Simulation summary

When kyawthuite (BiSbO4) is calculated with HSE06, the calculated electronic band gap is 4.30 eV.
When NiCoAs2S2 (P21) is calculated with r2SCAN, the calculated E_CBM − E_VBM in the gapped spin channel is 1.09 eV.
We ran r2SCAN on cubic Mg3Li12Si4 (I-43d, no. 220) and found that its shear modulus of elasticity is 37.4 GPa, its E-modulus is 84.9 GPa, its ν is 0.13, its crystal density is 1.47 g/cc, its bulk modulus under hydrostatic loading is 38.7 GPa and its AU is 0.13.
We ran r2SCAN on tetragonal Zn2PtIr (P4/mmm, no. 123) and found that its worst-axis ρ0λ is 14.8 ×10⁻¹⁶ Ω m².
When triclinic RbRuHF6 (P1, no. 1) is calculated with r²SCAN shifted to the HSE06 gap, the index of refraction at 33° to the b-axis for a wavelength of 589 nm is 1.48, the refractive index at 589 nm at 49° to the c axis is 1.57 and the index of refraction at 589 nm along a principal axis tilted 51° from a is 1.60.
When La2PI2 (P-3m1) is calculated with r²SCAN+rVV10, the single-crystal elastic constant C11 is 65.5 GPa, the single-crystal elastic constant C12 is 20.7 GPa, the single-crystal elastic constant C13 is 13.3 GPa, the single-crystal elastic constant C33 is 36.4 GPa, the single-crystal elastic constant C44 is 9.5 GPa and the single-crystal elastic constant C14 is -1.3 GPa.
When orthorhombic Sn3Zn2La2 (Cmcm, no. 63) is calculated with r2SCAN, the reflectance at a wavelength of 450 nm is 54 %, the reflectance at a wavelength of 550 nm is 56 %, the reflectance at a wavelength of 633 nm is 56 % and the reflectance at a wavelength of 650 nm is 56 %.
When ScVTe2O8 (P21/c) is calculated with r²SCAN+rVV10, the ⟨q_Bader⟩(Sc) is 2.16 e, the ⟨q_Bader⟩(V) is 2.27 e, the ⟨q_Bader⟩(Te) is 2.48 e and the ⟨q_Bader⟩(O) is -1.17 e.
We ran r2SCAN on orthorhombic IrNbTa14 (Cmmm, no. 65) and found that its interband ε2 at 0.5 eV is 118, its interband ε2 at 0.75 eV is 41, its interband ε2 at 1 eV is 22, its interband ε2 at 1.25 eV is 19, its interband ε2 at 1.5 eV is 19 and its interband ε2 at 2 eV is 16.
We ran r2SCAN on Au4In3Sn (I4/mmm) and found that its 5s orbital population per Sn atom (occupied states) is 1.7, its normalized first moment of the occupied Sn 5s projected density of states about EF is -7.03 eV, its 5p orbital population per Sn atom (occupied states) is 2.5 and its normalized first moment of the occupied Sn 5p projected density of states about EF is -3.49 eV.
We ran r2SCAN on orthorhombic GaPtPd2 (Fmmm, no. 69) and found that its worst-axis ρ0λ is 16.0 ×10⁻¹⁶ Ω m².
When monoclinic NbNaCl6 (P21/c, no. 14) is calculated with r²SCAN+rVV10, the bulk modulus is 14 GPa.
When hexagonal Ga4Pt6La (P-6m2, no. 187) is calculated with r2SCAN, the ⟨q_Bader⟩(La) is 1.68 e, the ⟨q_Bader⟩(Pt) is -0.74 e and the ⟨q_Bader⟩(Ga) is 0.69 e.
We ran r²SCAN+U on tetragonal CoAc2TlO6 (P4mm, no. 99) and found that its electron effective mass in the ab plane is 1.6 m0 and its electron m* (∥ c) is 1.3 m0.
We ran HSE06 on U2SiO8·2H2O (Fddd) and found that its calculated minimum direct band gap is 4.07 eV, its calculated electronic band gap Eg with SOC included is 3.78 eV and its calculated spin-orbit-corrected direct band-gap energy is 3.78 eV.
We ran r2SCAN on Mg2Co3Sn (R-3m) and found that its mean imaginary dielectric constant ε₂ due to interband transitions at wavelengths of 800 to 2500 nm is 37.
We ran r2SCAN on orthorhombic Al5Au5La2 (Pmmm, no. 47) and found that its spectral width of the indefinite-permittivity range is 0.00 eV and its mean imaginary dielectric constant ε₂ due to interband transitions at wavelengths of 800 to 2500 nm is 29.
We ran r2SCAN on orthorhombic Ba4B2ON4 (Cmce, no. 64) and found that its mean Bader atomic volume of barium is 25.2 Å³, its mean Bader atomic volume of boron is 3.4 Å³, its mean Bader atomic volume of oxygen is 14.9 Å³ and its mean Bader atomic volume of nitrogen is 22.2 Å³.
We ran r2SCAN on Zn2InAs2 (P-3m1) and found that its single-crystal elastic constant C11 is 107 GPa, its single-crystal elastic constant C12 is 53.8 GPa, its single-crystal elastic constant C13 is 32.4 GPa, its single-crystal elastic constant C33 is 96.0 GPa, its single-crystal elastic constant C44 is 17.5 GPa and its single-crystal elastic constant C14 is -5.5 GPa.
We ran r2SCAN on YIrC2 (Amm2) and found that its unscreened intraband plasma energy is 2.93 eV, its unscreened plasma energy (minimum over polarisation directions) is 2.31 eV, its ħω of the lowest plasmon is 16.68 eV, its absorptance averaged over the solar spectrum in the opaque limit is 57 %, its T_lum (film thickness 10 nm) is 36 % and its spectral width of the indefinite-permittivity range is 0.39 eV.
When trigonal Hg2CuRb3Cl8 (P-3m1, no. 164) is calculated with r²SCAN+rVV10, the average electron effective mass is 0.44 m0.
We ran r2SCAN on orthorhombic CrP2F (Cmcm, no. 63) and found that its logarithmic volume derivative of the magnetic moment is 0.25 and its bulk modulus under hydrostatic loading is 69.6 GPa.
We ran r2SCAN on orthorhombic VIrPdS4 (Imma, no. 74) and found that its V/N is 17.5 Å3/atom.
We ran r2SCAN on Pd7Ge (Fm-3m) and found that its Re εr at 633 nm wavelength is -15 and its optical dielectric constant (imaginary part, 633 nm) is 25.
We ran r2SCAN on WP2 (Cmc21) and found that its interband ε2 at 0.5 eV is 3.2, its interband ε2 at 0.75 eV is 8.1, its interband ε2 at 1 eV is 11, its interband ε2 at 1.25 eV is 12, its interband ε2 at 1.5 eV is 15 and its interband ε2 at 2 eV is 15.
When rhombohedral In2MnSe2S2 (R3m, no. 160) is calculated with r²SCAN+rVV10, the mean Bader atomic volume of manganese is 13.7 Å³, the mean Bader atomic volume of indium is 18.1 Å³, the mean Bader atomic volume of selenium is 31.6 Å³ and the mean Bader atomic volume of sulfur is 29.3 Å³.
We ran r2SCAN on orthorhombic Sn2AgCa (Cmcm, no. 63) and found that its Re εr at 633 nm wavelength is -0.35 and its optical dielectric constant (imaginary part, 633 nm) is 19.
When tetragonal Fe2ThSi2 (I4/mmm, no. 139) is calculated with r2SCAN, the orbital-resolved DOS at EF for Th 6d (eV⁻¹ per Th atom) is 0.41, the orbital-resolved DOS at EF for Th 5f (eV⁻¹ per Th atom) is 0.19, the orbital-resolved DOS at EF for Fe 3d (eV⁻¹ per Fe atom) is 0.69 and the orbital-resolved DOS at EF for Si 3p (eV⁻¹ per Si atom) is 0.093.
We ran r2SCAN on orthorhombic Mn2LaGeC (Cmcm, no. 63) (remark: metallic, and in good metals electrons carry most of the heat) and found that its B/G ratio is 1.40, its vl is 5.10 km/s, its sound velocity vT (shear mode) is 3.09 km/s, its mean sound velocity vm is 3.41 km/s, its characteristic Debye temperature Θ is 396 K and its minimal lattice thermal conductivity (k_min) is 0.95 W m-1 K-1.
We ran r2SCAN on elpasolite BiKCs2F6 and found that its average electron effective mass is 1.80 m0.
When orthorhombic Ag6YLa5 (Cmmm, no. 65) is calculated with r2SCAN, the ⟨q_Bader⟩(La) is 1.31 e, the ⟨q_Bader⟩(Y) is 1.60 e and the ⟨q_Bader⟩(Ag) is -1.36 e.
When Rb2BiF6 (P21/c) is calculated with r2SCAN, the ⟨q_Bader⟩(Rb) is 0.93 e, the ⟨q_Bader⟩(Bi) is 2.52 e and the ⟨q_Bader⟩(F) is -0.73 e.